Calculated properties

| Compound | Space group | System | Method | Result |
|---|---|---|---|---|
| orthorhombic Hf2O8VZr | No. 65 | -3.6% biaxial strain in the (001) plane, other dimensions held | vdW-DF | net magnetic moment μ 0.1 μB/atom |
| monoclinic AuNaTe4 | No. 13 | - | r2SCAN | average distance from the Na site to its 6 nearest neighbors 3.269 Å |